{"formula": "gaseous ICl2⁺", "case": "singlet, cation of: iodine dichloride", "xc": "ωB97X-D3(BJ)", "center-to-ligand I-Cl separation [Å]": 2.244, "θ(Cl–I–Cl) [°]": 101}